Computed values

compound, case, theory, remark, stable net charge throughout the forbidden gap of the 4H polytype of SiC [e]
oxygen monovacancy in the near-interface region of nitrogen-incorporated SiO₂ on the 4H-SiC polar faces, "0.6 Å into the amorphous SiO2 from interface 2, the C face, (000-1), of 4H-SiC against nitrided SiO2, at a site bonded to 1 C + 1 Si", HISS, one site in one model; shallow levels aren't counted, 0.00